Within MACE-MPA-0 (machine-learned potential), MgPdGa in I4mm is found to have a lowest optical phonon at the zone centre (negative if imaginary) of 130.4 cm⁻¹.
Within DFT-LDA, K<sub>2</sub>AgVS<sub>4</sub>(010) surface in Fddd (16.1 Å thick film) is found to have a calculated band gap of 0.68 eV.
PdSi in P4/nmm was studied in AM05, where its calculated band gap equals 0.00 eV. Measurements on PdSi (B31, Pnma) find a band gap of 0 eV (a metal, no gap).
Ba<sub>2</sub>Au<sub>6</sub>SiGe in P4mm was studied in PET-MAD-S 1.6 (machine-learned potential), where its volume equals 23.3 Å³/atom.
SrCuMnTe<sub>3</sub>(010) surface in P2<sub>1</sub>/m (8.3 Å thick film) was studied in DFT (PBEsol), where its surface energy equals 0.42 J/m2.
Within SOGGA, Cl substituting for F (site 3 of 4) in NaVF4 in P21/c (1 in 32) is found to have a net spin moment of the cell of 16 μB and a largest spin moment on one atom of 1.891 μB.
Within hybrid DFT (HSE06), ZrMnZn4 in F-43m is found to have a density of states within about 0.4 eV of the Fermi level of 0.457 states/eV per atom, a spin polarisation near the Fermi level of -41.90 % and a largest spin moment on one atom of 3.963 μB.
Within r2SCAN+SOC, the (11-20) surface of CdZn3S2Te2 in P3m1 (6.2 Å film) is found to have an electron affinity of 3.54 eV.
A Cd dopant on an In site in Rh<sub>7</sub>In in Fm-3m (on 1 of 4 sublattice sites) was studied in hybrid DFT (HSE06), where its substitution energy equals 1.18 eV.
A (110) film of CsH2N (about 10 Å thick (on the ordered crystal's own axes)) was studied in hybrid DFT (HSE06), where its ionization energy equals 3.55 eV.
Within MS-B86bl, a Na dopant on a Ni site in Ni<sub>2</sub>In<sub>3</sub> in P-3m1 (on 1 of 12 sublattice sites) is found to have a density of states within about 0.4 eV of the Fermi level of 0.349 states/eV per atom.
Within DFT (r2SCAN), the (11-20) surface of HfTaB4 in P6/mmm (7.8 Å film) is found to have a surface energy of 2.87 J/m2.
Within MACE-MPA-0 (machine-learned potential), a neutral Cd-site vacancy (site 1 of 7) in Cd<sub>7</sub>S<sub>2</sub>Te<sub>5</sub> in R3m (vs. pure elements, 42 atoms/cell) is found to have a defect formation energy of 1.90 eV.
Within DFT (r2SCAN), a Lu dopant on an In site (site 1 of 2) in bixbyite In<sub>2</sub>O<sub>3</sub> in Ia-3 (on 1 of 16 sublattice sites) is found to have a lattice constant a of 10.18 Å, a mean distance from the doped site to its 6 nearest neighbours of 2.220 Å and a change in volume per atom of 0.504 %.
A neutral interstitial Li atom in LuAlO<sub>3</sub> in Imma (vs. pure elements, 40 atoms/cell) was studied in optB88-vdW (remark: doubtful: it includes the strain energy of another functional's geometry), where its defect formation energy equals 4.21 eV.
An Au dopant on an Ag site in ScPd<sub>9</sub>Ag<sub>2</sub> in P4/mmm (on 1 of 8 sublattice sites) was studied in hybrid DFT (HSE06), where its density of states within about 0.4 eV of the Fermi level equals 0.615 states/eV per atom.
The (110) surface of TaMo8 in I4/mmm (13.3 Å film) was studied in HISS (remark: doubtful: it includes the strain energy of another functional's geometry), where its surface energy equals 3.54 J/m2.
Within hybrid DFT (HSE06), Sn substituting for Sc in Mg2ScBiO6 in R3 (1 in 7) is found to have a calculated widest gap near the Fermi level of 3.052 eV and a calculated gap between filled and empty levels of 0.000 eV.
La<sub>2</sub>Rh<sub>2</sub>Pd(100) surface in P4/mbm (11.0 Å thick film) was studied in DFT (PBEsol), where its work function equals 3.19 eV.
Within r2SCAN+rVV10, Ca<sub>3</sub>InN<sub>3</sub>(001) surface in Cmcm (10.0 Å thick film) is found to have an electron affinity of 3.11 eV.
Within HSE06+D3, HfSn<sub>2</sub>S<sub>5</sub>Se in Cm is found to have a mean electron mass of 0.76 m_e.
Within hybrid DFT (HSE06), SnPbSb<sub>2</sub>O<sub>4</sub>Cl<sub>2</sub> in Amm2 (remark: doubtful: it includes the strain energy of another functional's geometry) is found to have an energy of mixing from PbSbO2Cl and SnSbO2Cl in the Cmcm structure of -2.454 meV/atom.
Within r2SCAN+rVV10, IOF3 in P212121 is found to have a calculated widest gap near the Fermi level of 3.977 eV and a calculated gap between filled and empty levels of 3.977 eV.
A W dopant on a Nb site (next to 2 Hf, 10 Nb and 2 Ti) in HfTiNb<sub>6</sub> in Cmmm (on 1 of 24 sublattice sites) was studied in hybrid DFT (HSE06), where its density of states within about 0.4 eV of the Fermi level equals 1.197 states/eV per atom.